At the r2SCAN + one-dimensional multiphonon theory with HSE06 coupling level, the H–H complex (H_i–H_i) in baddeleyite-type hafnium oxide (net magnetization 1 μB (q = -1), 0 μB (q = -2), metastable geometry for q = -1) (remark: one charge is never the lowest (negative U); it has rearranged away from the named sites; the pair isn't bound at some charges; depends on where the coupling is taken; such values missed their lab check badly, and real capture can be far faster) shows a direct multiphonon electron capture cross-section at room temperature, charge state -1 of 3.7e-20 cm².

At the r2SCAN + one-dimensional multiphonon theory with HSE06 coupling level, a Mn dopant on a Si site in zinc-blende SiGe (chemically ordered alloy, total spin moment of 3 μ_B in the 0 charge state and 4 μ_B in the -1 charge state) (remark: may be a broken-symmetry spin state; from an extrapolated curve; other routes probably dominate; such values missed their lab check badly, and real capture can be far faster) shows a direct multiphonon electron capture cross-section at room temperature, charge state 0 of 7.1e-23 cm² and a hole capture cross section by direct multiphonon emission at room temperature for the defect in charge state -1 of 3e-22 cm².

At the HSE06 + one-dimensional multiphonon theory level, the La vacancy in A-type lanthanum oxide (total magnetic moment 1 μB for q = -2 and 0 μB for q = -3) (remark: one charge is never the lowest (negative U); the host also self-traps holes; from an extrapolated curve; near or past the s-wave limit, so it only shows fast capture; such values missed their lab check badly, and real capture can be far faster) shows a hole capture cross section by direct multiphonon emission at room temperature for the defect in charge state -3 of 1.1e-13 cm², a hole capture cross section by direct multiphonon emission at 150 K for the defect in charge state -3 of 2.4e-13 cm², a hole capture cross section by direct multiphonon emission at 450 K for the defect in charge state -3 of 6.9e-14 cm², a Cp (300 K, direct multiphonon capture, defect charge q = -3 before capture) of 8.7e-07 cm³/s and an activation energy of the hole capture cross section near 300 K for charge state -3 of -0.03 eV.

According to HSE06 + one-dimensional multiphonon theory, a C interstitial defect in diamond-cubic germanium (Fd-3m) (total magnetic moment 0 μB for q = 0 and 1 μB for q = -1) (remark: the spin is unsure; a lower electronic state was found; the carrier changes its orbital on the way; one vibration describes it poorly; other routes probably dominate; such values missed their lab check badly, and real capture can be far faster) has a hole capture cross section by direct multiphonon emission at room temperature for the defect in charge state -1 of 2.2e-16 cm², a hole capture cross section by direct multiphonon emission at 150 K for the defect in charge state -1 of 2.4e-18 cm², a hole capture cross section by direct multiphonon emission at 450 K for the defect in charge state -1 of 8.2e-16 cm², a Cp (300 K, direct multiphonon capture, defect charge q = -1 before capture) of 4.2e-09 cm³/s and an activation energy of the hole capture cross section near 300 K for charge state -1 of 0.11 eV.

According to DD-r2SCAN + one-dimensional multiphonon theory with HSE06 coupling, a Sb dopant on a Ga site in monoclinic InGaZnO4 (IGZO) (P2/m) (ordered cation arrangement, net magnetization 0 μB (q = +2), 1 μB (q = +1)) (remark: one charge is never the lowest (negative U); from an extrapolated curve; near or past the s-wave limit, so it only shows fast capture; such values missed their lab check badly, and real capture can be far faster) has a direct multiphonon electron capture cross-section at room temperature, charge state +2 of 4.3e-12 cm².

According to r2SCAN + one-dimensional multiphonon theory with HSE06 coupling, the Ga vacancy in monoclinic gallium oxide (Ga site surrounded by 4 O atoms averaging 1.84 Å away, m_tot(q = -1) = 2 μB, m_tot(q = -2) = 1 μB, q = -2 not in its ground-state configuration) (remark: one charge is never the lowest (negative U); the carrier changes its orbital on the way; such values missed their lab check badly, and real capture can be far faster) has a direct multiphonon electron capture cross-section at room temperature, charge state -1 of 1e-20 cm².

At the r2SCAN + one-dimensional multiphonon theory with HSE06 coupling level, P on Al's site in alpha-Al2O3 (R-3c) (net spin 0 μB at charge +2 and 1 μB at charge +1) (remark: one charge is never the lowest (negative U); from an extrapolated curve; near or past the s-wave limit, so it only shows fast capture; such values missed their lab check badly, and real capture can be far faster) shows a direct multiphonon electron capture cross-section at room temperature, charge state +2 of 1.6e-12 cm².

At the r2SCAN + one-dimensional multiphonon theory with HSE06 coupling level, the vacancy–Ga complex (V_C–Ga_Si) in 4H-silicon carbide (P6_3mc) (Si_h–C_k site pair, total magnetization 0 μ_B (q = +1) and 1 μ_B (q = 0)) (remark: other routes probably dominate; such values missed their lab check badly, and real capture can be far faster) shows a hole capture cross section by direct multiphonon emission at room temperature for the defect in charge state 0 of 5.3e-21 cm².

At the HSE06 + one-dimensional multiphonon theory level, interstitial Pt in β-Si3N4 (P63/m) (net spin 1 μB at charge +1 and 0 μB at charge 0) (remark: the carrier changes its orbital on the way; one vibration describes it poorly; from an extrapolated curve; other routes probably dominate; depends on where the coupling is taken; such values missed their lab check badly, and real capture can be far faster) shows a hole capture cross section by direct multiphonon emission at room temperature for the defect in charge state 0 of 6e-19 cm², a hole capture cross section by direct multiphonon emission at 150 K for the defect in charge state 0 of 4.5e-19 cm², a hole capture cross section by direct multiphonon emission at 450 K for the defect in charge state 0 of 8.4e-19 cm², a Cp (300 K, direct multiphonon capture, defect charge q = 0 before capture) of 7e-12 cm³/s and an activation energy of the hole capture cross section near 300 K for charge state 0 of 0.02 eV.

According to DD-r2SCAN + one-dimensional multiphonon theory with HSE06 coupling, the vacancy–Sc complex (V_Ga–Sc_Ga) in wurtzite gallium nitride (total magnetic moment 2 μB for q = -1 and 1 μB for q = -2) (remark: from an extrapolated curve; other routes probably dominate; such values missed their lab check badly, and real capture can be far faster) has a hole capture cross section by direct multiphonon emission at room temperature for the defect in charge state -2 of 2.3e-21 cm².

According to HISS + one-dimensional multiphonon theory with HSE06 coupling, the Na–Pt complex (Na_i–Pt_Si) in diamond cubic silicon (Fd-3m) (total magnetic moment 1 μB for q = 0 and 0 μB for q = -1) (remark: the spin is unsure; such values missed their lab check badly, and real capture can be far faster) has a direct multiphonon electron capture cross-section at room temperature, charge state 0 of 2.9e-16 cm².

According to HSE06 + one-dimensional multiphonon theory, an Os dopant on a Si site in low quartz (silica) (net magnetization 3 μB (q = -1), 2 μB (q = -2), metastable geometry for q = -1) (remark: the repulsion is overstated; depends on where the coupling is taken; such values missed their lab check badly, and real capture can be far faster) has a direct multiphonon electron capture cross-section at room temperature, charge state -1 of 9.9e-22 cm², a direct multiphonon electron capture cross-section at 150 K, charge state -1 of 2.6e-23 cm², a direct multiphonon electron capture cross-section at 450 K, charge state -1 of 7.2e-21 cm², a Cn (300 K, direct multiphonon capture, defect charge q = -1 before capture) of 1.7e-14 cm³/s and an activation energy of the electron capture cross-section near 300 K, charge state -1 of 0.13 eV.

At the DD-r2SCAN + one-dimensional multiphonon theory with HSE06 coupling level, Cd on Al's site in wurtzite AlN (P63mc) (net spin 1 μB at charge 0 and 0 μB at charge -1) (remark: from an extrapolated curve; near or past the s-wave limit, so it only shows fast capture; such values missed their lab check badly, and real capture can be far faster) shows a hole capture cross section by direct multiphonon emission at room temperature for the defect in charge state -1 of 2.2e-15 cm².

According to DD-r2SCAN + one-dimensional multiphonon theory with HSE06 coupling, an O dopant on a P site in zinc-blende gallium phosphide (total magnetic moment 1 μB for q = 0 and 0 μB for q = -1) (remark: one vibration describes it poorly; from an extrapolated curve; other routes probably dominate; such values missed their lab check badly, and real capture can be far faster) has a hole capture cross section by direct multiphonon emission at room temperature for the defect in charge state -1 of 3.2e-16 cm².

According to HSE06 + one-dimensional multiphonon theory, the vacancy–Ge complex (V_C–Ge_C) in diamond (carbon) (total magnetic moment 1 μB for q = +1 and 2 μB for q = 0) (remark: from an extrapolated curve; other routes probably dominate; such values missed their lab check badly, and real capture can be far faster) has a hole capture cross section by direct multiphonon emission at room temperature for the defect in charge state 0 of 4.3e-16 cm², a hole capture cross section by direct multiphonon emission at 150 K for the defect in charge state 0 of 6e-16 cm², a hole capture cross section by direct multiphonon emission at 450 K for the defect in charge state 0 of 3.8e-16 cm², a Cp (300 K, direct multiphonon capture, defect charge q = 0 before capture) of 6.5e-09 cm³/s and an activation energy of the hole capture cross section near 300 K for charge state 0 of -0.01 eV.

According to HSE06 + one-dimensional multiphonon theory, a P dopant on an O site in rock-salt magnesium oxide (total magnetic moment 1 μB for q = +4 and 0 μB for q = +3) (remark: it has rearranged away from the named sites; one charge is never the lowest (negative U); an unsure charge correction; the repulsion is overstated; such values missed their lab check badly, and real capture can be far faster) has a hole capture cross section by direct multiphonon emission at room temperature for the defect in charge state +3 of 2.3e-23 cm², a hole capture cross section by direct multiphonon emission at 450 K for the defect in charge state +3 of 2.2e-22 cm², a Cp (300 K, direct multiphonon capture, defect charge q = +3 before capture) of 1.8e-16 cm³/s and an activation energy of the hole capture cross section near 300 K for charge state +3 of 0.16 eV.

At the HISS + one-dimensional multiphonon theory with HSE06 coupling level, the P vacancy in zinc-blende indium phosphide (total magnetic moment 1 μB for q = 0 and 0 μB for q = -1) (remark: one charge is never the lowest (negative U); from an extrapolated curve; other routes probably dominate; such values missed their lab check badly, and real capture can be far faster) shows a hole capture cross section by direct multiphonon emission at room temperature for the defect in charge state -1 of 3.8e-21 cm².

According to DD-r2SCAN + one-dimensional multiphonon theory with HSE06 coupling, a Cr dopant on a Zr site in baddeleyite (zirconia) (total magnetic moment 1 μB for q = +1 and 2 μB for q = 0) (remark: the host also self-traps holes; such values missed their lab check badly, and real capture can be far faster) has a hole capture cross section by direct multiphonon emission at room temperature for the defect in charge state 0 of 1e-15 cm².

According to DD-r2SCAN + one-dimensional multiphonon theory with HSE06 coupling, the vacancy–vacancy complex (V_O–V_O) in wurtzite zinc oxide (total magnetic moment 1 μB for q = +1 and 0 μB for q = 0) (remark: one charge is never the lowest (negative U); the pair isn't bound at some charges; from an extrapolated curve; near or past the s-wave limit, so it only shows fast capture; such values missed their lab check badly, and real capture can be far faster) has a direct multiphonon electron capture cross-section at room temperature, charge state +1 of 5.8e-13 cm².